Computed values

Mo(NH$_3$)P(PF$_3$)$_2$ on Mo/N-terminated β-Mo$_2$N(001) by rev-vdW-DF2 -> d$_{min}$(Mo–N), adsorbate Mo to surface N 2.07 Å, minimum Mo-Mo bond length between adsorbate and surface 2.79 Å, d$_{min}$(F–Mo), adsorbate F to surface Mo 2.40 Å, d$_{min}$(P–Mo), adsorbate P to surface Mo 2.51 Å, r$_{max}$(Mo–P), adsorbate-internal bonds 2.63 Å, r$_{max}$(F–P), adsorbate-internal bonds 1.69 Å